With DFT (r2SCAN), we obtain for La(CN2)F in #11 (T = 600 K) a κ_L along a of 1.8 W/(m K), a lattice thermal conductivity along the b axis of 1.8 W/(m K) and a lattice thermal conductivity along the c axis of 1.9 W/(m K).
Calculations on Cu2ZnSiSe2S2 in #42 (T = 300 K) with DFT (r2SCAN) yield a κ_L along a of 5.7 W/(m K), a lattice thermal conductivity along the b axis of 6.7 W/(m K) and a lattice thermal conductivity along the c axis of 5.7 W/(m K).
Calculations on CaCu2O4 in I41/a (at 600 K) with DFT (r2SCAN) yield a κ_L along a of 7.0 W/(m K), a lattice thermal conductivity along the b axis of 7.0 W/(m K) and a lattice thermal conductivity along the c axis of 9.4 W/(m K).
With r2SCAN+U, we obtain for Cs2CoO3 in #64 (T = 300 K) a lattice component of thermal conductivity (κ_l) of 1.1 W/(m K), a κ_lat without phonon-isotope scattering of 1.1 W/(m K), a κ_lat (grain size 100 nm) of 0.85 W/(m K), a lattice thermal diffusivity (D_lat) of 0.66 mm²/s, a constant-volume heat capacity of 1.63 MJ/(m³ K) and a heat-capacity-weighted anharmonic linewidth-to-frequency ratio in percent of 4.1.